Calculated properties

Task: estimate the DFT-PBE result for Pd3CoSi8 (Cmmm, orthorhombic).
Answer: energy of formation -0.27 eV/atom

Task: estimate the PET-OMAD-S (machine-learned potential) result for ReW3O12 (Im-3m, cubic).
Answer: shear modulus (Hill average) 124.7 GPa, Young's modulus (Hill average) 318.5 GPa, Poisson's ratio (Hill average) 0.277, longitudinal speed of sound in a polycrystal 7.556 km/s, transverse speed of sound in a polycrystal 4.199 km/s and elastic Debye temperature 582.8 K

Task: estimate the GW (G₀W₀@PBEsol) result for InAl2PAs2 (I-4m2).
Answer: computed band gap 1.88 eV

Q: What does DFT-PBEsol give for RuIrGeSi (P4mm)?
A: The elastic Debye temperature is 318.6 K.

Task: estimate the vdW-DF-cx result for ZnNTe3 (C2/m) (remark: doubtful: it includes the strain energy of another functional's geometry).
Answer: energy of formation 0.34 eV/atom

Q: What does MACE-MPA-0 (machine-learned potential) give for TaHfC2 (P4/mmm, tetragonal) (remark: without LO-TO splitting)?
A: The top optical phonon is 638 cm-1.

Task: estimate the PET-OMat-S (machine-learned potential) result for KBe2BO3F2 (R-3c) (+2.4% uniaxial strain along [0001]).
Answer: energy relative to the unstrained cell 0.625 meV/atom and uniaxial stress, positive in tension 0.685 GPa

Task: estimate the DFT-PBEsol result for Co6Fe (R-3m, rhombohedral) (+1.5% (0001) biaxial strain).
Answer: strain normal to the (0001) plane -0.852 %

Q: What does r²SCAN+D3(BJ) give for NbPtSSe3 (P3m1)?
A: The volume is 21.5 Å³/atom.

Task: estimate the PET-MAD-S 1.6 (machine-learned potential) result for Al10CoTa (R-3, rhombohedral) (-2.4% (0001) biaxial strain).
Answer: volume 14.5 Å³/atom

Task: estimate the DFT-PBEsol result for Ga3B2Sb5 (R3m, rhombohedral).
Answer: volume 24.0 Å³/atom

Task: estimate the WC result for MnRb2Te2 (Ibam, orthorhombic).
Answer: largest spin moment on one atom 4.180 μB